Simulation summary

| Crystal | Functional | Remark | Reaction energy with each species adsorbed separately [eV] |
|---|---|---|---|
| C2H4(ads) → CH2CH(ads) + H(ads) on the Cu(111) surface | r²SCAN+rVV10//rev-vdW-DF2 | not checked against measurements | 0.49 |
| decomposition of chemisorbed or physisorbed Al(CH3)I2 to surface-bound Al(CH3)I and I on Al/Sc-terminated Al3Sc(111) | optB88-vdW//rev-vdW-DF2 | this method puts whole depositions too far uphill | -0.14 |
| HCOOH* + O* → HCOO* + OH* on Ru(10-15) | rev-vdW-DF2 | not checked against measurements | -0.86 |
| CH2CH(a) → C2H2(a) + H(a) on the Si-terminated (110) face of Mo3Si | r²SCAN+rVV10//rev-vdW-DF2 | not checked against measurements | 0.33 |
| the reaction CH3CHCH2* → CH3CCH2* + H* on Mo(110) | r²SCAN+rVV10//rev-vdW-DF2 | not checked against measurements | -0.58 |
| decomposition of surface-bound C2H6 to 2 surface-bound CH3 fragments on the Ni(111) facet | r²SCAN+rVV10//rev-vdW-DF2 | not checked against measurements | -0.12 |
| SiHCH2CHCH2(a) → SiCH2CHCH2(a) + H(a) on the Si-terminated (111) face of CoSi2 | rev-vdW-DF2 | not checked against measurements | -0.14 |
| CH3CCHCCH2(a) → CH3CCH(a) + CH2C(a), RhAl(110), Al/Rh termination | optB88-vdW//rev-vdW-DF2 | not checked against measurements | 0.26 |